According to r2SCAN+D3(BJ), Hf2SnS4Se2 (P3m1) (-0.75% biaxial strain in the (0001) plane) has an atomic volume of 23.2 Å^3/atom. According to AM05, YFeIn5 (P4/mmm, tetragonal) has an electronic DOS in a window of about ±0.4 eV centered on the Fermi energy of 0.481 states/eV per atom and a largest local magnetic moment (spin contribution) of 1.744 μ_B. According to vdW-DF-C09, Pd3NiSn2Sb6 (R-3, rhombohedral) ((10-10) plane strained biaxially by +1.5%, remaining dimensions unchanged) has an electronic DOS in a window of about ±0.4 eV centered on the Fermi energy of 0.445 states/eV per atom. At the r²SCAN level, Mg3HfTi2Pt6 (Cmmm, orthorhombic) shows a mass density of 13.21 g cm⁻³, a mean NN distance of 2.734 Å, a lattice parameter a of 4.144 Å, a unit-cell parameter b of 12.43 Å, a length of lattice vector c of 7.404 Å and a mean first-shell distance ⟨R⟩ for the Pt site of 2.916 Å.